Q: What does r²SCAN+rVV10 give for one Xe atom in organosilicate glass (SiCOH) with two methyl groups to three Si (modelled as Si27C18O45H54) (at one cell's bottleneck, centred 1.86 Å from the nearest atom of the undisturbed glass, closest contact Xe to H 3.00 Å, at the transition state) (remark: the glass is a bond-switching model; one of the path's saddles is unconfirmed, so the barrier may be too low; a lower path may be missing)?
A: The net charge on the Xe atom by Bader partitioning is 0.03 e, the maximum atomic displacement of the glass is 1.99 Å and the deformation energy of the glass is 0.63 eV.

Q: What does r²SCAN+rVV10 give for one Xe atom in amorphous phase of Si4O5N2 (saddle point at the diffusion bottleneck in one simulation cell, ring of 6 Si + 1 N + 5 O, center 1.95 Å from the nearest unperturbed host atom, closest contact d(Xe–O) = 2.69 Å) (remark: a learned potential made the glass)?
A: The net charge on the Xe atom by Bader partitioning is 0.06 e, the maximum atomic displacement of the glass is 0.77 Å and the deformation energy of the glass is 1.81 eV.

Task: estimate the r²SCAN+rVV10 result for one Xe atom in hydrogenated amorphous silicon carbon nitride (SiCN:H) with 21 at.% H (model composition Si46N32C26H28) (transition state at the bottleneck of one simulation cell, in a ring of 11 Si, 5 C and 6 N atoms, centered 1.83 Å from the nearest atom of the unperturbed glass, shortest contact Xe–H 2.49 Å) (remark: the glass is a bond-switching model).
Answer: net charge on the Xe atom by Bader partitioning 0.03 e, maximum atomic displacement of the glass 1.61 Å and deformation energy of the glass 1.05 eV

Task: estimate the r²SCAN+rVV10 result for one Xe atom in low-density amorphous form of SiO2 (at rest in the deepest energy well of a single cell, centered 3.59 Å from the closest atom of the undisturbed matrix, with a closest contact of 3.61 Å between Xe and O) (remark: the glass is a bond-switching model).
Answer: net charge on the Xe atom by Bader partitioning 0.03 e, maximum atomic displacement of the glass 0.02 Å and deformation energy of the glass 0.00 eV